Q: What does B2GP-PLYP-D3(BJ)//ωB97X-D3(BJ) give for the gas-phase dissociative electron attachment e⁻ + BCl2(OPh) → BCl(OPh) + Cl⁻ (remark: not checked against measurements)?
A: The thermodynamic threshold energy at 0 K is 1.57 eV.

Q: What does r²SCAN+rVV10 give for wurtzite AlN with Mg on 6.25% of the cation sites and compensating vacancies on 2.08% of the N sites (stress-free, one quasi-random Al45Mg3N47 cell) (remark: this method missed its lab check)?
A: The piezoelectric coupling coefficient kt^2 is 8.6 %.

Task: estimate the r²SCAN+rVV10 result for polar orthorhombic (Pca21) ZrO2 with Y on 6.25% of the cation sites and compensating vacancies on 1.56% of the O sites ((001) film at 0% biaxial strain, one quasi-random Zr30Y2O63 cell, single domain, axis 1 the long one and 3 along the polarization as counted from fluorite) (remark: not checked against measurements).
Answer: stiffness coefficient C11 357 GPa, stiffness coefficient C22 374 GPa, stiffness coefficient C33 369 GPa, stiffness coefficient C23 125 GPa, stiffness coefficient C13 112 GPa and stiffness coefficient C12 145 GPa

Q: What does TASK on r²SCAN geometries give for In2O3 (Ia-3) with Ti on 6.25% of the In sites (1.9×10²¹ cm⁻³) (periodic array of neutral dopants, site beside 6 O, at the undoped r2SCAN lattice, site symmetry 2, no spin-orbit coupling) (remark: the same calculation in HSE06 missed its lab check; another form is close in energy, and other methods may prefer it; dopant states pin the Fermi level, so the carrier count is an estimate)?
A: The band-filling shift of the absorption edge for as many electrons in the rigid bands of the dopant-free host is 1.448 eV, the m*_opt (undoped host, rigid bands, same electron concentration) is 0.441 m_e and the unscreened plasma energy of the undoped host in the rigid-band approximation at the same electron concentration is 2.19 eV.

Task: estimate the ωB97X-D3(BJ) result for gaseous ZnFI⁻ (doublet, anion of: fluoroiodozinc).
Answer: zero-point energy EZP 0.048 eV

Task: estimate the HSE06 result for N vacancy close to the Al0.25Ga0.75N(0001)/Al2O3 interface (Al2O3/Al0.25Ga0.75N(0001) (Ga face) interface 1, site in the Al0.25Ga0.75N 1.5 Å from the interface, 1 Al + 3 Ga neighbours) (remark: one site in one model; one charge is only metastable; the defect moves or rebonds away from this site; this method missed its lab check; includes rebonding).
Answer: total mass-weighted displacement, +1/-1 15.4 amu^½ Å

Q: What does LAK ΔSCF on r²SCAN geometries give for an In atom (with a share of the trapped electrons; neighbours O at 2.08, 2.11, 2.19 and 2.45 Å; nearest metal In at 2.73 Å; 3.54 Å from the defect) at interstitial H (charge -1; as a hydroxyl; nearest metals In at 2.6 Å, In at 2.7 Å, In at 2.8 Å, In at 2.9 Å and In at 3.0 Å) in amorphous In2O3 (a-In2O3) (remark: not checked against measurements; a learned potential made the glass; metals trap two of the electrons, and in HSE06 such forms are almost never as stable as charge +1; includes a lasting rearrangement of the glass; without the cell's charged background, about 0.2 eV higher per unit of positive charge)?
A: The ΔBE(In 3d) relative to the In mean in the defect-free film is -0.07 eV.

Task: estimate the PBEsol + dilute-defect thermodynamics result for Al3Nb in I4/mmm (0.2 at.% excess Nb, D022 structure) (remark: the same calculation in r2SCAN missed its lab check on diffusion in compounds; a lower path may exist).
Answer: total effective activation energy (vacancy formation plus migration) for diffusion perpendicular to the c axis by Nb vacancies at 300 °C 7.41 eV and Q_eff for basal-plane diffusion via divacancies at 300 °C, E_f + Em 6.92 eV

Q: What does r²SCAN with HSE06 band edges give for the point defect Au_Ge in germanium (remark: an unsure finite-size correction; this method missed its lab check on levels)?
A: The zero-phonon line for electron capture in charge state 0 is 0.40 eV.

Q: What does HSE06 on r²SCAN geometries give for a Zn atom (neighbours O at 1.96, 1.96 and 2.08 Å; nearest metal Zn at 2.89 Å; 1.95 Å from the defect) at an O vacancy holding one H (charge 0; as H on metal; the missing O was bonded to 1 Ga and 2 Zn; nearest metals Ga at 1.8 Å, Zn at 1.9 Å, Zn at 2.1 Å, Zn at 2.8 Å and Zn at 3.8 Å) in InGaZnO4 (amorphous, low density, 5.24 g/cm³) (remark: a learned potential made the glass; it may ionize in a larger cell; this form is never the stable one in HSE06)?
A: The s-projected atomic spin population (PAW sphere) is 0.057 electrons, the p-orbital spin population in the atom's PAW sphere is 0.043 electrons and the l = 2 spin population in the atom's PAW augmentation sphere is 0.005 electrons.

Task: estimate the r2SCAN result for Al interstitial in a-Zn2SiO4 (+1 charge state, average over supercells) (remark: not checked against measurements; a learned potential made the glass; charge or spin leaves the guest in some cells).
Answer: barrier to diffuse 10 Å from its lowest-energy site 3.76 eV

Task: estimate the HISS result for interstitial O in amorphous Ga-Zn oxide (Ga:Zn = 2:1) (at a site where it rests at charge 0 as a peroxide ion, with O bonded to Ga at 1.85 Å, Ga at 1.97 Å, and O bonded to Zn at 2.03 Å, Ga at 2.13 Å, Fermi level at the conduction band minimum, against ½O2) (remark: a learned potential made the glass; not checked against measurements, and a related check on crystals missed; a single hole may be bound too weakly; one site in one model).
Answer: energy required to form the defect in charge state -1 0.26 eV

Task: estimate the r2SCAN result for Cu on W's site in W in Pm-3n (the lowest of the inequivalent sites) (remark: not checked against measurements).
Answer: Cu defect formation energy (reference: elemental bulk Cu) 1.23 eV

Task: estimate the r²SCAN+rVV10 result for the reaction N(surface) + 3 HF(g) → 3 F(surface) + NH3(g) on (0001) surface of β-Si3N4 at initial F and NH coverages of 6.0 and 6.0 nm⁻², respectively, after substitution of 3 F for each of 4.0 N atoms per nm² (cell area 1.50 nm²) (remark: not checked against measurements; a rebuilt layer, which a real surface needn't reach).
Answer: integral reaction energy at this coverage, averaged from zero coverage -3.06 eV and ΔEr averaged over the coverage interval starting at 2.7 nm⁻² and ending at this coverage -4.40 eV

Task: estimate the harmonic transition-state theory on rev-vdW-DF2 result for the reaction SiC* → C* + Si* on Si-terminated tetragonal WSi2(112) (remark: this method missed its lab check on barriers; the surface itself rearranges).
Answer: log10 kf(200 °C) in s⁻¹ 1.6, log10 kf(300 °C) in s⁻¹ 3.5, log10 kf(400 °C) in s⁻¹ 4.9 and common logarithm of the rate constant of the back reaction in s⁻¹ per site, at 300 °C and unit coverages 9.6

Q: What does harmonic transition-state theory on optB88-vdW//rev-vdW-DF2 give for the surface reaction SiF3CH3(a) → SiF2CH3(a) + F(a) on the Si termination of tetragonal MoSi2(112) in the presence of 14.5 preadsorbed F atoms per nm² (A = 1.24 nm²) (remark: the same calculation in rev-vdW-DF2 missed its lab check on clean surfaces' barriers; the surface itself rearranges; the layer rearranges into a higher form than its reference, and a lower one may exist; an adsorbed state may be short-lived; the layer has a lower arrangement that the search missed; counts from the reactant's rearranged layer; the top may be too high, as its layer is in a higher form than the reactant's; may include a further rebuilding of the surface)?
A: The common logarithm of the rate constant of the back reaction in s⁻¹ per site, at 300 °C and unit coverages is 2.2.

Q: What does ωB97M-V//r²SCAN+rVV10 give for the reaction C6H11* + H2 → C6H12 + H* at a full inhibitor layer of 3-hexyne (bound by hexyne + H* → C6H11*; 3.0 per nm²) on hydroxylated monoclinic ZrO2(-111) facet bearing 4.5 bridging OH groups per square nanometer (supercell area of 1.33 nm²) (remark: r2SCAN+rVV10 missed its lab check on layers' densities and losses; the adsorbed and transition states count from slightly different forms of the surface; the reference surface relaxed to a lower form)?
A: The activation barrier from the adsorbed state is 2.90 eV.

Task: estimate the BEEF-vdW on rescaled rev-vdW-DF2 geometries result for O diffusion into the Ru(0001) surface (weakest-bound of 3 O adatoms per supercell (5.2 atoms/nm²), from its preferred subsurface site in the top 2.15 Å to its preferred site 2.15 to 4.3 Å below the surface, others still adsorbed) (remark: not checked against measurements).
Answer: overall ΔE‡ (no ZPE correction) 2.02 eV

Task: estimate the scalar-relativistic MP2 result for a free pair of neutral aluminum and potassium atoms (lowest state found, head-on (180° c.m. scattering), c.m. energies) (remark: not checked against measurements).
Answer: r_min at 1000 eV 0.4237 Å and r_min at 3000 eV 0.2594 Å

Task: estimate the PBEsol ΔSCF on r²SCAN geometries result for the point defect N_O in alpha-tin(II) oxide in P4/nmm, tetragonal (charge -1, atom: Sn with 1 N at 2.17 Å and 3 O at 2.27 to 2.28 Å, 2.2 Å from the defect) (remark: such values missed their lab check, which had only other elements).
Answer: EB(Sn 3d) − EB(Sn 3d, perfect crystal) -0.49 eV

Task: estimate the rev-vdW-DF2 result for bond scission in adsorbed SiBr3 yielding SiBr2* + Br* on the Si/Ti-terminated (131) plane of the C54 polymorph of TiSi2 (Miller indices for a < b < c) (remark: a reactant or product has no intact minimum; further bonds break past the saddle).
Answer: breaking Br-Si bond distance at the TS 3.60 Å, absolute value of the transition-state imaginary frequency, frozen slab 43 1/cm, Bader charge on the adsorbate in the transition state (net) -0.97 e and zero-point energy correction to the forward activation energy -0.01 eV

Task: estimate the r²SCAN+rVV10//rev-vdW-DF2 result for SiCl2OCH(CH2N(CH3)2)(CH3)_ad → dmap_ad + SiCl2_ad at the (100) surface of Ni2Si (δ phase, Ni-terminated, b < a < c) (dmap: 1-dimethylamino-2-propoxide) (remark: the same calculation in rev-vdW-DF2 missed its lab check; the barrier may be too low, as DFT didn't follow the whole path).
Answer: ETS − EIS, with the adsorbed reactant as initial state 1.34 eV

Task: estimate the HSE06-D3//r²SCAN+rVV10 result for Si(100)-(2×1) with one OH and one H on each dimer (OH all on the same side of the row) and adsorbed InCl3 (molecularly adsorbed at 0.85 per nm²) (remark: not checked against measurements; counts from the monomer, though the vapour can be largely dimers).
Answer: ΔE_ads (negative means binding) -1.55 eV

Task: estimate the LDA result for rutile TiO2 with 2 Ti replaced by La and 1 oxygen vacancy in a supercell of 8 formula units ((110) epilayer, -2% biaxial strain, most stable atomic arrangement identified, sp. gr. P1) (remark: not checked against measurements; the rutile cell is probably only metastable; the rutile cell is partly reconstructed; for one orientation of the dopants).
Answer: theoretical band-gap energy 2.62 eV

Q: What does harmonic transition-state theory on r²SCAN+rVV10//rev-vdW-DF2 give for the reaction Al(CH3CH(CH2)CH3)(iPr-amd)* → Al(CH3CH(CH2)CH3)* + iPr-amd* on Al/Ni-terminated NiAl(110) (iPr-amd: N,N'-diisopropylacetamidinate) (remark: the same calculation in rev-vdW-DF2 missed its lab check on barriers; the saddle has no imaginary mode on a rigid slab; DFT didn't follow the whole path)?
A: The log10 kf(200 °C) in s⁻¹ is 3.7, the log10 kf(300 °C) in s⁻¹ is 5.4, the log10 kf(400 °C) in s⁻¹ is 6.5 and the common logarithm of the rate constant of the back reaction in s⁻¹ per site, at 300 °C and unit coverages is 8.1.

Task: estimate the B2GP-PLYP-D3(BJ)//ωB97X-D3(BJ) result for the gas-phase dissociative ionization e⁻ + ZrCl4(PMe3) → ZrCl4 + PMe3⁺ + 2 e⁻ (remark: not checked against measurements).
Answer: thermodynamic threshold energy at 0 K 8.86 eV

Task: estimate the r²SCAN+rVV10 result for vacancy-compensated Ba-doped Hf0.5Zr0.5O2 (monoclinic, P21/c) with 6.25% Ba on cation sites and 3.12% vacancies on O sites (zero pressure, one Hf15Zr15Ba2O62 SQS).
Answer: average clamped static dielectric constant 19.0, smallest principal static relative permittivity, strain-clamped 15.8, intermediate principal component of the static permittivity tensor (clamped) 20.5 and maximum principal value of the clamped static dielectric tensor (constant strain) 20.7

Q: What does r²SCAN on a learned potential's geometries give for an additional Cl atom in a-Ta2N (mean of the per-cell values) (remark: a learned potential made the glass; too high, as those sites weren't relaxed in DFT)?
A: The median energy of its other sites above the most stable is 3.82 eV.

Task: estimate the HSE06 result for the point defect V_C in cubic diamond (carbon) (charge -2, spin 1, about C3v symmetry, nucleus: C with 3 C at 1.49 to 1.50 Å, with the most spin, mean of 3 alike).
Answer: smallest-magnitude principal component of the carbon-13 HFC tensor 111 MHz, intermediate-magnitude principal value of the ¹³C hyperfine tensor 111 MHz, A(¹³C) principal value (largest in magnitude) 195 MHz and core polarisation term of the ¹³C isotropic HFCC -30.9 MHz

Task: estimate the r²SCAN-D4//ωB97X-D3(BJ) result for the gas-phase reaction SiCl3(CH2CH2CH3) + Si(OH)2(OSiH3)2 → Si(OH)(OSiH3)2(OSiCl2(CH2CH2CH3)) + HCl (second reactant: a molecular model of a geminal silanol; surface modeled: silica) (remark: not checked against measurements).
Answer: molar reaction enthalpy ΔrH at T = 298 K -39.2 kJ/mol

Q: What does G0W0 from r²SCAN + r²SCAN relaxation energies give for the point defect As_i in magnesium monoxide (remark: a lower state may be missing; a charge may not be stable; an unsure finite-size correction; the carriers may be the host's own; the host's gap may be too narrow; the guest may have taken a host atom's site; not converged with the cell's size; not checked against measurements)?
A: The charge-state transition level (+5/+3) referenced to the VBM is 0.45 eV.

Task: estimate the TASK result for a Ge vacancy (V_Ge) near the interface of a coherent Si0.5Ge0.5 film on Si(001) (z = 2.1 Å into Si0.5Ge0.5, with z = 0 at interface 1, site surrounded by 2 Ge and 2 Si nearest neighbours) (remark: one site in one model; the same calculation in HSE06 missed its lab check).
Answer: effective Hubbard correlation energy U of the defect at charge -1 0.12 eV